* rhombohedral Cu₃Pd₁₃S₇(415̄0) slab (R3m, #160): RPBE E_surf 0.7 J/m2
* rhombohedral Fe₈Ga(011̄2) slab (R3̄, #148): DFT (r2SCAN) E_surf 2.4 J/m2
* Y5Mg24 (I-43m), (100) surface: DFT (r2SCAN) E_surf 0.9 J/m2
* CaMg8Pd4 (I4/mmm), (211) surface: DFT (r2SCAN) E_surf 1.0 J/m2
* orthorhombic Bi₃SiS₆(010) slab (Cmc2₁, #36): r2SCAN+rVV10 E_surf 0.2 J/m2
* Ca2Rh3Al5 (Ibam), (010) surface: DFT (r2SCAN) E_surf 1.2 J/m2
* rhombohedral HfSnNb₂(PO₄)₆(0001) slab (R3, #146): DFT (r2SCAN) E_surf 0.8 J/m2
* tetragonal InSn₂Sb(114) slab (I4̄2d, #122): r2SCAN+rVV10 E_surf 0.6 J/m2
* Zr4CN3 (R-3m), (01-18) surface: DFT-PBEsol E_surf 1.7 J/m2
* orthorhombic RbAu₃Ga₂(111) slab (Pnma, #62): DFT (r2SCAN) E_surf 0.6 J/m2
* orthorhombic GaAlN₂(010) slab (Pna2₁, #33): DFT (r2SCAN) E_surf 2.2 J/m2
* hexagonal CaZnSi(101̄1) slab (P6̄m2, #187): DFT (r2SCAN) E_surf 1.0 J/m2
* P4O3S6 (P21/m), (102) surface: r2SCAN+rVV10 E_surf 0.1 J/m2
* Pd8Au2Al (C2/m), (112) surface: DFT (r2SCAN) E_surf 1.4 J/m2
* monoclinic LaGd₇Ga₈O₂₄(120) slab (Cm, #8): DFT (r2SCAN) E_surf 1.4 J/m2
* orthorhombic Os₃PtAl₄(001) slab (Pmmm, #47): DFT (r2SCAN) E_surf 2.3 J/m2
* orthorhombic Te₂SeO₇(010) slab (Pmn2₁, #31): r2SCAN+D4 E_surf 0.3 J/m2
* monoclinic La₂FeGaO₆(101̄) slab (P2₁/c, #14): r2SCAN+U E_surf 1.3 J/m2
* tetragonal Pd₇InGe₂(100) slab (I4/mmm, #139): DFT (r2SCAN) E_surf 1.4 J/m2
* rhombohedral ZnGeBiAs(0001) slab (R3m, #160): r2SCAN+rVV10 E_surf 0.3 J/m2
* AgSbTe (C2/m), (100) surface: r2SCAN+rVV10 E_surf 0.3 J/m2
* Sr3Al2P4 (C2/c), (001) surface: r2SCAN+rVV10 E_surf 0.9 J/m2
* CaMn4Al8 (I4/mmm), (100) surface: DFT (r2SCAN) E_surf 1.3 J/m2
* cubic W₇Mo₂₄Pt(211) slab (Fm3̄m, #225): DFT (r2SCAN) E_surf 3.2 J/m2